## a-InGaZnO4 model prepared by cooling at 3 K/ps, O atom (bonded to 2 In, 1 Ga and 1 Zn; 3.95 Å from the defect) at interstitial H (charge -1; as H on metal; nearest metals Zn at 1.7 Å, In at 1.8 Å, In at 2.8 Å, Ga at 3.3 Å and Zn at 3.5 Å)
LAK on r2SCAN geometries results
remark: such values missed their lab check; a learned potential made the glass; usually not the lowest form at this charge
nuclear quadrupole coupling constant C_Q of ¹⁷O: -2.72 MHz